DFT results

We ran HSE06 on r2SCAN+rVV10 geometries on antipolar orthorhombic HfO2 (space group Pbca) in which silicon substitutes for 6.25% of the cations by filling consecutive cation layers one at a time (layers normal to b of the polar phase) (unstrained Hf30Si2O64 supercell) (remark: not checked against measurements) and found that its highest filled level relative to the polar Pca21 phase's (aligned at the anions) is 0.07 eV and its lowest empty level relative to the polar Pca21 phase's (aligned at the anions) is -0.26 eV. We ran HSE06 on r2SCAN+rVV10 geometries on HfO2 in the orthorhombic Pbcn structure with 6.25% Dy on the cation sublattice and 1.56% charge-compensating vacancies on the O sublattice (unstressed, disorder represented by a single Hf30Dy2O63 quasirandom cell) (remark: not checked against measurements; 4f levels left out) and found that its highest filled level relative to the polar Pca21 phase's (aligned at the anions) is -0.29 eV and its lowest empty level relative to the polar Pca21 phase's (aligned at the anions) is -0.21 eV. When tetragonal (P42/nmc) ZrO2 with Y on 6.25% of the cation sites, Ge on 3.12% of the cation sites and compensating vacancies on 1.56% of the O sites (stress-free, one quasi-random Zr29Y2GeO63 cell) is calculated with HSE06 on r2SCAN+rVV10 geometries (remark: not checked against measurements), the highest filled level relative to the polar Pca21 phase's (aligned at the anions) is -0.18 eV and the lowest empty level relative to the polar Pca21 phase's (aligned at the anions) is 0.35 eV. When tetragonal (P42/nmc) Hf0.5Zr0.5O2 with Y on 6.25% of the cation sites and Ta on 6.25% of the cation sites (stress-free, one quasi-random Hf14Zr14Y2Ta2O64 cell) is calculated with HSE06 on r2SCAN+rVV10 geometries (remark: not checked against measurements), the highest filled level relative to the polar Pca21 phase's (aligned at the anions) is -0.16 eV and the lowest empty level relative to the polar Pca21 phase's (aligned at the anions) is 0.04 eV. When t-phase (P42/nmc) HfO2 with Zr dopants on 25% of cation sites filling adjacent cation planes in turn, planes normal to b in the polar phase (unstrained Hf24Zr8O64 supercell) is calculated with HSE06 on r2SCAN+rVV10 geometries (remark: not checked against measurements), the highest filled level relative to the polar Pca21 phase's (aligned at the anions) is -0.19 eV and the lowest empty level relative to the polar Pca21 phase's (aligned at the anions) is 0.12 eV. We ran HSE06 on r2SCAN+rVV10 geometries on non-polar orthorhombic (Pbcn) Hf0.5Zr0.5O2 with Te on 6.25% of the cation sites (stress-free, one quasi-random Hf15Zr15Te2O64 cell) (remark: not checked against measurements) and found that its highest filled level relative to the polar Pca21 phase's (aligned at the anions) is 0.22 eV and its lowest empty level relative to the polar Pca21 phase's (aligned at the anions) is 0.02 eV. When ZrO2 + 6.25 at.% Mg (cation basis), orthorhombic Pbca, antipolar, with 3.12% of O sites empty to balance the dopant charge (unstressed, disorder represented by a single Zr30Mg2O62 quasirandom cell) is calculated with HSE06 on r2SCAN+rVV10 geometries (remark: not checked against measurements), the highest filled level relative to the polar Pca21 phase's (aligned at the anions) is -0.13 eV and the lowest empty level relative to the polar Pca21 phase's (aligned at the anions) is -0.12 eV. When La-Nb co-doped m-ZrO2 (P21/c), 12.5 cat% La and 12.5 cat% Nb (unstressed, disorder represented by a single Zr24La4Nb4O64 quasirandom cell) is calculated with HSE06 on r2SCAN+rVV10 geometries (remark: not checked against measurements; the polar phase is strongly distorted), the highest filled level relative to the polar Pca21 phase's (aligned at the anions) is 0.17 eV and the lowest empty level relative to the polar Pca21 phase's (aligned at the anions) is -0.35 eV. We ran HSE06 on r2SCAN+rVV10 geometries on ZrO2:Lu (18.8 cat%) in the monoclinic P21/c phase with compensating V_O on 4.69% of sites (unstressed, disorder represented by a single Zr26Lu6O61 quasirandom cell) (remark: not checked against measurements; the polar phase is strongly distorted; the monoclinic phase is strongly distorted) and found that its highest filled level relative to the polar Pca21 phase's (aligned at the anions) is -0.09 eV and its lowest empty level relative to the polar Pca21 phase's (aligned at the anions) is 0.05 eV. When In-Nb co-doped m-ZrO2 (P21/c), 6.25 cat% In and 6.25 cat% Nb (unstressed, disorder represented by a single Zr28In2Nb2O64 quasirandom cell) is calculated with HSE06 on r2SCAN+rVV10 geometries (remark: not checked against measurements), the highest filled level relative to the polar Pca21 phase's (aligned at the anions) is -0.01 eV and the lowest empty level relative to the polar Pca21 phase's (aligned at the anions) is -0.10 eV. We ran HSE06 on r2SCAN+rVV10 geometries on La,F-codoped t-Hf0.5Zr0.5O2 (P42/nmc) with 6.25% La on the cation sublattice and 3.12% F on the anion sublattice (unstressed, disorder represented by a single Hf15Zr15La2O62F2 quasirandom cell) (remark: not checked against measurements) and found that its highest filled level relative to the polar Pca21 phase's (aligned at the anions) is -0.13 eV and its lowest empty level relative to the polar Pca21 phase's (aligned at the anions) is 0.11 eV. We ran HSE06 on r2SCAN+rVV10 geometries on HfO2 in the monoclinic P21/c phase, V substituting on 12.5% of cation sites and N on 6.25% of anion sites (unstressed, disorder represented by a single Hf28V4O60N4 quasirandom cell) (remark: not checked against measurements) and found that its highest filled level relative to the polar Pca21 phase's (aligned at the anions) is 0.05 eV and its lowest empty level relative to the polar Pca21 phase's (aligned at the anions) is -0.19 eV.